YZr<sub>4</sub>O<sub>9</sub> (#1) was studied in AM05, where its DOS within ~0.4 eV of E<sub>F</sub> equals 0.310 states/eV per atom.
Mg<sub>2</sub>Hg<sub>2</sub>RhNi (#5) was studied in LDA (VWN), where its DOS within ~0.4 eV of E<sub>F</sub> equals 0.432 states/eV per atom.
Within r2SCAN, MgScMoO<sub>4</sub> (#74) is found to have a DOS within ~0.4 eV of E<sub>F</sub> of 0.372 states/eV per atom.
NiSn (#194) was studied in HSE06, where its DOS within ~0.4 eV of E<sub>F</sub> equals 0.387 states/eV per atom and its Γ-point frequency of the computational cell's topmost phonon branch equals 261.7 cm^-1.
Pd<sub>4</sub>Ag<sub>3</sub>Au (#166) was studied in PBEsol, where its DOS within ~0.4 eV of E<sub>F</sub> equals 0.582 states/eV per atom, its Voigt–Reuss–Hill shear modulus equals 55.85 GPa, its Young's modulus E in the Hill approximation equals 150.8 GPa, its single-crystal elastic constant C11 equals 261.5 GPa, its single-crystal elastic constant C12 equals 126.7 GPa and its single-crystal elastic constant C13 equals 114.7 GPa.
Within LDA, PdAgO2 (Pmmm) is found to have a DOS within ~0.4 eV of E<sub>F</sub> of 0.402 states/eV per atom.
Within r2SCAN+rVV10, Hf<sub>2</sub>ZrSnSe<sub>6</sub>S<sub>2</sub> (#5) is found to have a DOS within ~0.4 eV of E<sub>F</sub> of 0.162 states/eV per atom, a Γ-point frequency of the computational cell's topmost phonon branch of 297.7 cm^-1 and a formation energy referenced to the C2/m phases of Hf<sub>2</sub>ZrSnSe<sub>8</sub> and Hf<sub>2</sub>ZrSnS<sub>8</sub> of 3.777 meV atom⁻¹.
Ga<sub>2</sub>NAs (#26) was studied in GAM, where its DOS within ~0.4 eV of E<sub>F</sub> equals 0.058 states/eV per atom.
Within rev-vdW-DF2, NbSe<sub>2</sub> (#166) is found to have a DOS within ~0.4 eV of E<sub>F</sub> of 0.549 states/eV per atom.
Within LDA, Ir<sub>3</sub>Sn<sub>2</sub>Pb (#155) is found to have a DOS within ~0.4 eV of E<sub>F</sub> of 0.458 states/eV per atom.
Within r2SCAN, TiMo<sub>3</sub>Si<sub>2</sub>C<sub>6</sub> (#156) is found to have a DOS within ~0.4 eV of E<sub>F</sub> of 0.417 states/eV per atom.
CuPdNi<sub>2</sub> (#10) was studied in LDA, where its DOS within ~0.4 eV of E<sub>F</sub> equals 1.457 states/eV per atom, its spin polarization near E<sub>F</sub> equals -40.75 % and its maximum local spin moment equals 0.562 Bohr magnetons.
Within r2SCAN, LaGdGa<sub>2</sub>Al<sub>6</sub> (#38) is found to have a DOS within ~0.4 eV of E<sub>F</sub> of 0.451 states/eV per atom, a spin polarization near E<sub>F</sub> of -0.48 %, a Voigt–Reuss–Hill shear modulus of 29.40 GPa, a Young's modulus E in the Hill approximation of 78.32 GPa, a Γ-point frequency of the computational cell's topmost phonon branch of 369.6 cm^-1 and a maximum local spin moment of 7.236 Bohr magnetons.
Within TPSS, Sc<sub>2</sub>AsS (#12) is found to have a DOS within ~0.4 eV of E<sub>F</sub> of 0.403 states/eV per atom.
VMoS<sub>3</sub>Se (#1) was studied in LDA, where its DOS within ~0.4 eV of E<sub>F</sub> equals 0.575 states/eV per atom.
Sc4BiSb3Se4 (I4mm) was studied in r2SCAN, where its DOS within ~0.4 eV of E<sub>F</sub> equals 0.448 states/eV per atom.